PBEsol on HSE06 geometries gives a cobalt-on-aluminum substitution in aluminum nitride (charge -2, spin 1, about C1 symmetry, nucleus: Co with 4 N at 2.06 to 2.14 Å, part of the defect and with the most spin) (remark: not checked against measurements) a ⁵⁹Co nuclear quadrupole coupling constant of 42.9 MHz.
DD-PBE0 on HSE06 geometries predicts that Co on Ge's site in diamond-cubic Ge in Fd-3m (at the measured lattice, charge -2, spin 3/2, about Td symmetry, nucleus: Co with 4 Ge at 2.35 to 2.36 Å, part of the defect and with the most spin) (remark: not checked against measurements) has a ⁵⁹Co nuclear quadrupole coupling constant of 0.00 MHz.